DFT results

bare α-Al2O3(0001), ordered monolayer of the amine C6H7N (R-NH2 → RNH2*, R = phenyl), 2.56 molecules per nm², 1 per cell / r²SCAN+rVV10 on rev-vdW-DF2 geometries (remark: this kind of calculation missed its lab check; such changes were mostly too negative) / ΔΦ (vacuum level shift, no band bending): -1.21 eV
Ru(0001) (clean surface), ordered monolayer of the thiol C11H25NS (R-SH → RS* + ½ H2, R = 11-aminoundecyl), 4.54 molecules per nm², 2 per cell / optB88-vdW on rev-vdW-DF2 geometries (remark: this kind of calculation missed its lab check; such changes were mostly too negative; noisy by about 0.05 eV) / ΔΦ: -2.07 eV
Mo(110) (clean surface), ordered monolayer of the carboxylic acid C12H24O2 (R-COOH → RCOO* + ½ H2, R = undecyl), 3.58 molecules per nm², 1 per cell / r²SCAN+rVV10 on rev-vdW-DF2 geometries (remark: this kind of calculation missed its lab check; such changes were mostly too negative; a carboxylate has bent over, and binds through its carbon too) / ΔΦ: -0.96 eV
Cu(111) (clean surface), ordered monolayer of the thiol C11H25NS (R-SH → RS* + ½ H2, R = 11-aminoundecyl), 3.64 molecules per nm², 1 per cell / optB88-vdW on rev-vdW-DF2 geometries (remark: this kind of calculation missed its lab check; without the metal adatoms that real thiolates bind; such changes were mostly too negative; noisy by about 0.05 eV) / ΔΦ: -0.36 eV
TiO₂(101) (anatase, clean surface), ordered monolayer of the phosphonic acid C2H7O3P (R-PO(OH)2 → RPO3H* + H*, R = ethyl, H* on a surface anion), 5.17 molecules per nm², 2 per cell / BEEF-vdW on rev-vdW-DF2 geometries (remark: this kind of calculation missed its lab check; such changes were mostly too negative; protons moved, so the layer isn't quite the equation's product) / ΔΦ (vacuum level shift, no band bending): -1.53 eV
W(110) (clean surface), ordered monolayer of the thiol C12H10S (R-SH → RS* + ½ H2, R = biphenyl-4-yl), 4.04 molecules per nm², 2 per cell / BEEF-vdW on rev-vdW-DF2 geometries (remark: this kind of calculation missed its lab check; such changes were mostly too negative) / ΔΦ: -1.55 eV
clean monoclinic HfO₂(001), ordered monolayer of the sulfonic acid C8H18O3S (R-SO3H → RSO3* + H*, R = octyl, H* on a surface anion), 2.53 molecules per nm², 2 per cell / rev-vdW-DF2 (remark: this kind of calculation missed its lab check; such changes were mostly too negative; includes a rearrangement of the surface) / ΔΦ (vacuum level shift, no band bending): -1.32 eV
bare (100) surface of TiN, ordered monolayer of the phosphonic acid C6H7O3P (R-PO(OH)2 → RPO3H* + ½ H2, R = phenyl), 3.2 molecules per nm², 2 per cell / BEEF-vdW on rev-vdW-DF2 geometries (remark: this kind of calculation missed its lab check; such changes were mostly too negative) / ΔΦ: -0.14 eV